Calculated properties

According to DFT (r2SCAN), tantala (Ta$_2$O$_5$) [I4/mmm, tetragonal] has a total-energy difference E − E_Pmm2 of 135.0 meV per atom.